Computed values

HSE06-D3(BJ)//r2SCAN+rVV10 run on non-crystalline SiO2 with 4.1 surface OH groups per square nanometer, reaction O-H* + Ru(tmm)(CO)3 → O-Ru(CO)3(tmm·H)* (Ru(tmm)(CO)3 = tricarbonyl(trimethylenemethane)ruthenium) at a full inhibitor layer of (3-aminopropyl)triethoxysilane (bound by APTES + H* → SiC7H18NO2* + C2H6O; 1.4 per nm²), less one molecule per cell,, lateral cell area: 1.45 nm² (remark: not checked against measurements; one patch of a glass that a learned potential made; the slab has a lower form) finished: ΔE_rxn (separated reactants → adsorbed products) = -0.79 eV
HSE06 ΔSCF on r2SCAN geometries run on InGaZnO4 (amorphous), Zn atom (neighbours O at 1.99, 1.99 and 2.00 Å; H at 1.59 Å; nearest metal Zn at 2.69 Å; 1.59 Å from the defect) at an O vacancy holding two H (charge 0; as two H on metals; the missing O was bonded to 1 Ga and 3 Zn; nearest metals Zn at 1.7 Å, Zn at 1.9 Å, Zn at 2.5 Å, Ga at 3.1 Å and In at 3.4 Å) (remark: not checked against measurements; a learned potential made the glass) finished: Zn 2p XPS binding energy shift vs. the mean over Zn atoms in the defect-free film = 0.18 eV
PBEsol on r2SCAN+rVV10 geometries run on unsupported (100) nanosheet comprising 6 cationic layers of orthorhombic Pca21-HfO2, P ∥ c, 1 × (O → NH) per face, 25 Å² cell (remark: not checked against measurements; sensitive to the arrangement of H) finished: absolute value of the vacuum-level discontinuity across the film = 0.00 eV
PBE0-D3(BJ) run on gas-phase reaction InCl2(NEt2) → InCl2 + NEt2 finished: d(In-N) to the leaving ligand in the reactant = 1.996 Å, total bond order to the leaving ligand (Wiberg-Mayer analysis) = 0.95, relaxed bond force constant k_relaxed for the bond that dissociates = 274 N/m, net charge on the dissociating ligand in the undissociated reactant from Bader analysis = -0.43 e, electronic bond dissociation energy without fragment relaxation = 237 kJ mol⁻¹
HSE06 hybrid DFT run on ZB GaAs, Er incorporated on the Ga sublattice finished: only thermodynamically stable charge state = 0.00 e
harmonic transition-state theory on rev-vdW-DF2 run on reaction Ru(EtCp)(dmpd)* → Ru(EtCp)* + dmpd* on Ru(0001) precovered with 0.6 dmpd per nm², 1.59 nm² cell, dmpd: 2,4-dimethylpentadienyl (remark: this method missed its lab check on clean surfaces' barriers; the path may rise further; only an estimate, as no saddle converged; may be too fast, as any rise to the separated fragments isn't counted; further bonds break past the saddle) finished: decadic logarithm of the forward rate coefficient in s⁻¹ at 200 °C = 3.3, decadic logarithm of the forward rate coefficient in s⁻¹ at 300 °C = 4.8, decadic logarithm of the forward rate coefficient in s⁻¹ at 400 °C = 5.8
ωB97M-V//ωB97X-D3(BJ) run on product complex of the gas-phase protolysis RuCp2 + HCOOH → Ru(HCOO)Cp + CpH, S = 0 (remark: not checked against measurements) finished: enthalpy minus the summed enthalpies of the isolated reactants, all at 298 K = 93.5 kJ mol⁻¹
r2SCAN meta-GGA run on AlN (space group F-43m), APB on (110), after shear displacement parallel to the boundary plane, starting from the ideal structure (remark: not checked against measurements) finished: planar fault energy = 6444 mJ/m²
r2SCAN+rVV10 run on monoclinic (P21/c) Hf0.5Zr0.5O2 with La on 6.25% of the cation sites, compensating vacancies on 1.56% of the O sites and uncompensated vacancies on 3.12% of the O sites, stress-free, one quasi-random Hf15Zr15La2O61 cell finished: monoclinic cell angle = 98.3 degrees, V/N_cation = 34.95 Å3
GGA-PBEsol run on Y on Hf's site in a stack of monoclinic HfO2(010) between TiN(001) electrodes, 2.8 Å from the electrode's outer plane at interface 1, at a site bonded to 7 O, 9.4×10¹³ per cm² (remark: one site in one model; not checked against measurements) finished: formation energy at the electrode's Fermi level (against hcp Y and hcp Hf) = -0.96 eV
r2SCAN ΔSCF run on 4H-SiC, N incorporated on the C sublattice paired with an interstitial N atom, 4H polytype, charge 0, on the C site with 4 Si at 1.88 to 1.90 Å, atom: N with 1 N at 1.41 Å and 2 Si at 1.71 Å, part of the defect (remark: such values missed their lab check) finished: ΔE_B(N 1s) relative to N_C (q = +1) = -1.54 eV, initial-state term of ΔE_B(N 1s) (reference: N on the C site, defect charge +1) = -2.03 eV, N 1s XPS shift due to final-state effects (referenced to nitrogen substituting for carbon in the +1 charge state) = 0.49 eV
HISS run on interstitial O in amorphous In-Ga-Zn oxide (In:Ga:Zn = 3:2:1), at a site where it rests at charge 0 as a peroxide ion, with O bonded to Zn at 2.10 Å, In at 2.13 Å, In at 2.37 Å, and O bonded to Ga at 2.08 Å, In at 2.27 Å, In at 2.58 Å (remark: a learned potential made the glass; not checked against measurements, and a related check on crystals missed; a single hole may be bound too weakly; one site in one model) finished: (-/0) defect level below the bottom of the conduction band = 0.57 eV, (2-/-) defect level below the bottom of the conduction band = 1.85 eV, (-/0) defect level above the top of the valence band = 2.50 eV, (2-/-) defect level above the top of the valence band = 1.21 eV